Computed values

CH3CH(CH3)OH(ads) → CH3C(CH3)OH(ads) + H(ads) on Ru(0001) at a PF3 precoverage of 2.9 nm⁻², slab area 1.02 × 10⁻¹⁴ cm² per cell by harmonic transition-state theory on optB88-vdW//rev-vdW-DF2 (remark: the same calculation in rev-vdW-DF2 missed its lab check on clean surfaces' barriers; any barrier to entering the layer is left out; may be too fast, as any rise to the separated fragments isn't counted) → log₁₀ of the reaction probability per gas-surface collision at 300 °C, without blocking by the layer -1.1
HCOOH(ads) → CHOH(ads) + O(ads) on Mo(321) at a (CH3)3CN precoverage of 3.0 nm⁻², slab area 1.67 × 10⁻¹⁴ cm² per cell by harmonic transition-state theory on optB88-vdW//rev-vdW-DF2 (remark: the same calculation in rev-vdW-DF2 missed its lab check on clean surfaces' barriers; the layer has a lower arrangement that the search missed; counts from the reactant's rearranged layer; the search may have missed a lower arrangement of the layer; any barrier to entering the layer is left out) → log₁₀ of the reaction probability per gas-surface collision at 300 °C, without blocking by the layer 0.0
splitting of surface-bound HI into hydrogen and iodine adatoms on the (111) face of rhodium already carrying 9.9 CO per square nanometer, slab area 1.01 × 10⁻¹⁴ cm² per cell by harmonic transition-state theory on r2SCAN+rVV10//rev-vdW-DF2 (remark: the same calculation in rev-vdW-DF2 missed its lab check on clean surfaces' barriers; any barrier to entering the layer is left out; the slab's lower magnetic state isn't used) → log₁₀ of the reaction probability per gas-surface collision at 300 °C, without blocking by the layer -1.0